DFT results

According to DFT-r2SCAN, MgAuZn in P-62m has a minimum gold–zinc bond distance d_min of 2.61 angstrom and a minimum magnesium–gold bond distance d_min of 2.84 angstrom.

At the DFT-r2SCAN level, Sc2NiGa3 in Cm shows a minimum nickel–gallium bond distance d_min of 2.37 angstrom, a d_NN(Ga–Ga) of 2.52 angstrom, a minimum scandium–gallium bond distance d_min of 2.85 angstrom and a minimum scandium–nickel bond distance d_min of 2.85 angstrom.

At the r²SCAN+U+rVV10 level, NaIn2TiBr6 in P-1 shows a minimum titanium–bromine bond distance d_min of 2.54 angstrom, a minimum sodium–bromine bond distance d_min of 2.84 angstrom and a minimum indium–bromine bond distance d_min of 3.23 angstrom.

At the DFT-r2SCAN level, Ca6InGa2 in Immm shows a d_NN(Ga–Ga) of 2.55 angstrom, a minimum calcium–gallium bond distance d_min of 3.08 angstrom, a minimum indium–gallium bond distance d_min of 3.25 angstrom and a minimum calcium–indium bond distance d_min of 3.36 angstrom.

At the r²SCAN+rVV10 level, calomel (mercurous chloride) shows a minimum mercury–chlorine bond distance d_min of 2.45 angstrom.

According to DFT-r2SCAN, ZrRhB4 in Pbam has a d_NN(B–B) of 1.69 angstrom, a minimum rhodium–boron bond distance d_min of 2.21 angstrom and a minimum zirconium–boron bond distance d_min of 2.55 angstrom.

At the DFT-r2SCAN level, Ca2LaNi9 in R-3m shows a d_NN(Ni–Ni) of 2.43 angstrom, a minimum lanthanum–nickel bond distance d_min of 2.88 angstrom and a minimum calcium–nickel bond distance d_min of 2.89 angstrom.

According to r²SCAN+rVV10, Rb2Sm2PaTe6 in C2/m has a minimum protactinium–tellurium bond distance d_min of 3.09 angstrom, a minimum samarium–tellurium bond distance d_min of 3.14 angstrom and a minimum rubidium–tellurium bond distance d_min of 3.63 angstrom.

At the DFT-r2SCAN level, Tl2AmP4O12 in I-4 shows a minimum phosphorus–oxygen bond distance d_min of 1.48 angstrom, a minimum americium–oxygen bond distance d_min of 2.56 angstrom and a minimum thallium–oxygen bond distance d_min of 2.88 angstrom.

At the DFT-r2SCAN level, K3BiHg2O6 in C2/m shows a minimum bismuth–oxygen bond distance d_min of 2.03 angstrom, a minimum mercury–oxygen bond distance d_min of 2.07 angstrom and a minimum potassium–oxygen bond distance d_min of 2.63 angstrom.

According to r²SCAN+rVV10, Rb3NaSe2 in Ibam has a minimum sodium–selenium bond distance d_min of 2.96 angstrom and a minimum rubidium–selenium bond distance d_min of 3.33 angstrom.

According to DFT-r2SCAN, MnAsO2At in P2_1/m has a minimum arsenic–oxygen bond distance d_min of 1.82 angstrom, a minimum manganese–oxygen bond distance d_min of 2.19 angstrom and a minimum manganese–astatine bond distance d_min of 3.15 angstrom.